ωB97M-V//ωB97X-D3(BJ) gives gas-phase CO elimination from Mn(CO)<sub>2</sub>⁻ yielding Mn(CO)⁻ (remark: not checked against measurements; a ground state's spin is unsure; spin-contaminated) a dissociation energy D_0 of 0.57 eV.
ωB97M-V//ωB97X-D3(BJ) predicts that the dissociation of gas-phase SiOFBr⁺ into SiOF⁺ and Br (remark: not checked against measurements) has a dissociation energy D_0 of 2.83 eV.
ωB97M-V//ωB97X-D3(BJ) gives cleavage of free AlH<sub>3</sub>(PH<sub>3</sub>)⁺ into AlH<sub>3</sub> and PH<sub>3</sub> with the charge remaining on AlH<sub>3</sub> (remark: not checked against measurements) a dissociation energy D_0 of 1.81 eV.
ωB97M-V//ωB97X-D3(BJ) predicts that the gas-phase dissociation ZnEt(NHtBu)⁺ → Zn(NHtBu)⁺ + C2H5 (remark: not checked against measurements) has a dissociation energy D_0 of 2.81 eV.
ωB97M-V//ωB97X-D3(BJ) predicts that the gas-phase dissociation Zr(NH2)3(NMe2)⁻ → Zr(NH2)3 + NMe2⁻ (remark: not checked against measurements; more diffuse functions might bind the anion more; the ion is at best metastable) has a dissociation energy D_0 of 2.67 eV.
ωB97M-V//ωB97X-D3(BJ) predicts that the gas-phase dissociation PdH(acac)⁺ (rearranged) → Pd(acac) + H⁺ (acac: acetylacetonato) (remark: not checked against measurements) has a dissociation energy D_0 of 9.16 eV.
ωB97M-V//ωB97X-D3(BJ) predicts that the gas-phase dissociation Si(iBu)F2⁺ → Si(iBu)F⁺ + F (remark: not checked against measurements) has a dissociation energy D_0 of 6.34 eV.
ωB97M-V//ωB97X-D3(BJ) gives the gas-phase dissociation SiCpF3⁻ → SiCpF2 + F⁻ (remark: not checked against measurements; the ion is at best metastable) a dissociation energy D_0 of 3.33 eV.